| Compound | Space group | Case | Theory | Cleavage energy [J/m²] |
|---|---|---|---|---|
| 3R-MoS₂ | No. 160 | nanosheet, 5 layers | SevenNet-l3i5+D3(BJ) (machine-learned potential) | 0.56 |